[optB88-vdW//rev-vdW-DF2] CCCHCHCHCC adsorbed on the Ru(10-15) surface (remark: the same calculation in rev-vdW-DF2 missed its lab check): E_f (vs. CH4(g), H2(g)) = 6.83 eV
[optB88-vdW//rev-vdW-DF2] Mo((CH3)3CN)Cl2/Mo(110) adsorption system (remark: the same calculation in rev-vdW-DF2 missed its lab check; a bond is so stretched that an adsorbate may be little more than its pieces; some starts fell apart, so it may be short-lived): E_f [Mo(s)/CH4(g)/NH3(g)/HCl(g)/H2(g) references] = -1.58 eV
[HISS] Cl interstitial in amorphous In-Ga-O (In:Ga = 1:2), at a site where it rests at charge -1 as a chloride ion, with Cl bonded to Ga at 2.33 Å, Fermi level at the conduction band minimum, against ½Cl2 (remark: a learned potential made the glass; not checked against measurements; one site in one model; includes a lasting rearrangement of the glass): charged-state formation energy (q = -1) = -0.84 eV
[HISS] F at an interstitial site in amorphous In-Ga-Zn oxide (In:Ga:Zn = 1:3:2 at. ratio), at a site where it rests at charge -1 as a fluoride ion, with F bonded to Ga at 1.87 Å, Zn at 2.27 Å, Fermi level at the conduction band minimum, against ½F2 (remark: a learned potential made the glass; not checked against measurements; one site in one model): charged-state formation energy (q = -1) = -3.88 eV
[r2SCAN+rVV10//rev-vdW-DF2] CN adsorbed on Ir(111) precovered with 7.8 CH per nm², 1.03 nm² cell (remark: the same calculation in rev-vdW-DF2 missed its lab check on clean surfaces): formation energy E_f with respect to gaseous CH4, NH3 and H2 = 2.52 eV, change in E_ads with respect to the pristine surface (positive = less strongly bound) = -0.01 eV
[r2SCAN+rVV10//rev-vdW-DF2] Ti(N(CH3)2) adsorbed on Si/Ti-terminated C54-TiSi2(131) (axes a < b < c) (remark: the same calculation in rev-vdW-DF2 missed its lab check): formation energy relative to Ti(s), CH4(g), NH3(g) and H2(g) = 0.41 eV
[HISS] nitrogen incorporated in place of oxygen in an amorphous oxide of In, Ga and Zn in the atomic ratio 2:1:1, at an O site originally bonded to Zn at 1.99 Å, Zn at 2.02 Å, In at 2.15 Å, In at 2.17 Å, Fermi level at the conduction band minimum, against ½N2 and ½O2 (remark: a learned potential made the glass; not checked against measurements, and a related check on crystals missed; a single hole may be bound too weakly; one site in one model): charged-state formation energy (q = 0) = 5.10 eV
[DD-PBE0] amorphous indium gallium oxide (1:1 In:Ga) with one O replaced by N, at an O site originally bonded to Ga at 1.84 Å, Ga at 1.86 Å, In at 2.08 Å, Fermi level at the conduction band minimum, against ½N2 and ½O2 (remark: a learned potential made the glass; not checked against measurements, and a related check on crystals missed; one site in one model): charged-state formation energy (q = +1) = 5.46 eV, charged-state formation energy (q = -1) = 3.80 eV
[HSE06 (relaxed in HSE06)] fluorine incorporated in place of oxygen in an amorphous oxide of In, Ga and Zn in the atomic ratio 1:1:4, at an O site originally bonded to Ga at 1.85 Å, Ga at 1.85 Å, Zn at 1.92 Å, Fermi level at the conduction band minimum, against ½F2 and ½O2 (remark: a learned potential made the glass; not checked against measurements; one site in one model): charged-state formation energy (q = +1) = -0.29 eV
[optB88-vdW//rev-vdW-DF2] Ti(N(CH3)2)3(NH3)Cp adsorbed on N/Ti-terminated TiN(100) (remark: the same calculation in rev-vdW-DF2 missed its lab check): formation energy relative to Ti(s), CH4(g), NH3(g) and H2(g) = 6.95 eV
[RPBE//rev-vdW-DF2] cyclo[CCCHCHCHCH] adsorbed on Mo/N-terminated β-Mo2N(001) (remark: the same calculation in rev-vdW-DF2 missed its lab check): E_f (vs. CH4(g), H2(g)) = 7.15 eV
[rev-vdW-DF2] Ta(CH3)(NH2)Cl2 adsorbed on the N termination of epsilon-TaN(10-11) (remark: this method missed its lab check; some starts fell apart, so it may be short-lived): E_f [Ta(s)/CH4(g)/HCl(g)/NH3(g)/H2(g) references] = -5.15 eV
[r2SCAN+rVV10//rev-vdW-DF2] Mo((CH3)3CN) adsorbed on Si-terminated hexagonal MoSi2(10-11) (remark: the same calculation in rev-vdW-DF2 missed its lab check): formation energy relative to Mo(s), CH4(g), NH3(g) and H2(g) = 2.34 eV
[HISS] a-HfO2/a-In3GaZn2O8 interface with a nearby oxygen vacancy, 4.0 Å into the amorphous In3GaZn2O8 from interface 1, at a site bonded to 3 In + 1 Zn, Fermi level at the VBM of amorphous In3GaZn2O8, against O2 molecules (remark: one site in one model; the defect moves or rebonds away from this site; not converged with the cell's size; not checked against measurements): ΔHf (q = 0) = 3.19 eV
[HSE06 (relaxed in HSE06)] molecular O2 interstitial defect in low-density a-InGaZnO4 (5.24 g/cc), at a site beside a void where it rests at charge 0 as a triplet O2 molecule, with O bonded to no metal, and O bonded to no metal, Fermi level at the conduction band minimum, against O2 gas (remark: a learned potential made the glass; not checked against measurements, and a related check on crystals missed; without dispersion; one site in one model; includes a lasting rearrangement of the glass): charged-state formation energy (q = -1) = -0.58 eV, charged-state formation energy (q = -2) = -0.85 eV
[r2SCAN] interstitial O2 in a-InGaZnO with In:Ga:Zn = 4:2:3, at a site beside a void where it rests at charge 0 as a triplet O2 molecule, with O bonded to no metal, and O bonded to no metal, Fermi level at the conduction band minimum, against O2 gas (remark: a learned potential made the glass; not checked against measurements, and a related check on crystals missed; without dispersion; one site in one model): charged-state formation energy (q = 0) = 0.42 eV, charged-state formation energy (q = -1) = -0.35 eV, charged-state formation energy (q = -2) = -0.67 eV